Simulation summary

Q: What does HSE06 with spin-orbit coupling where it matters, over all directions give for hafnon (hafnium orthosilicate)?
A: The effective mass of electrons is 2.22 m₀.

Q: What does DFT-r2SCAN give for La2MgIn8 in P4/mmm?
A: The density ρ is 6.83 g/cc, the signed distance to the hull of all other phases (positive above) is 25 meV/atom, the cohesive energy (E<sub>coh</sub>) is 3.05 eV atom⁻¹ and the electronic density of states at the Fermi level N(E<sub>F</sub>) is 0.42 per eV per atom.

Q: What does r2SCAN+rVV10 give for ordered MgSe<sub>0.5</sub>S<sub>0.5</sub> in P-4m2?
A: The density ρ is 2.74 g/cc, the signed distance to the hull of all other phases (positive above) is 48 meV/atom and the cohesive energy (E<sub>coh</sub>) is 3.89 eV atom⁻¹.

Task: estimate the Boltzmann transport at a constant relaxation time (r2SCAN's bands fitted to HSE06's, with spin-orbit coupling) result for Si<sub>2</sub>TeSe<sub>2</sub> in Cc (temperature: 600, bands: hse06, doping: 19).
Answer: thermoelectric power from the band structure alone for 10¹⁹ electrons/cm³ at 600 K -510 μV/K, electron conductivity effective mass at 600 K and a carrier concentration of 10¹⁹ cm⁻³ 1.24 m₀, Fermi surface complexity factor at an electron concentration of 10¹⁹ cm⁻³ and 600 K 3.1, maximum n-type power factor at 600 K (τ = 10 fs) 35.1 μW/(cm K²), n-type PF_max (best axis, 600 K, τ = 10 fs) 58.7 μW/(cm K²) and best-to-worst-axis S²σ ratio at 600 K, at the electron concentration that maximises the best-axis S²σ 3.0

Task: estimate the DFT-r2SCAN result for GdCuO<sub>2</sub> in R-3m.
Answer: density ρ 6.56 g/cc, signed distance to the hull of all other phases (positive above) 22 meV/atom and cohesive energy (E<sub>coh</sub>) 5.90 eV atom⁻¹

Task: estimate the the spin-polarised Bethe-Salpeter equation (on G0W0's levels from HSE06) result for popovite (Cu<sub>5</sub>O<sub>2</sub>(AsO<sub>4</sub>)<sub>2</sub>).
Answer: lowest d–d excitation energy from the Bethe–Salpeter equation 1.02 eV

Task: estimate the PBEsol, with HSE06's band energies result for ZrCl2 in P63/mmc.
Answer: weighted electron mobility μ(m*<sub>DOS</sub>/m<sub>e</sub>)^(3/2) 270 cm² V⁻¹ s⁻¹, weighted hole mobility μ(m*<sub>DOS</sub>/m<sub>e</sub>)^(3/2) 900 cm² V⁻¹ s⁻¹, in-plane hole mobility (ab plane of a tetragonal, trigonal or hexagonal crystal) 700 cm² V⁻¹ s⁻¹, mobility of electrons along the unique axis c of a uniaxial crystal 71 cm² V⁻¹ s⁻¹ and ambipolar electron-hole mobility 142 cm² V⁻¹ s⁻¹

Task: estimate the DFT-r2SCAN result for the (110) surface of Hf4GaSi in P4/mcc.
Answer: surface energy 2.42 J m-2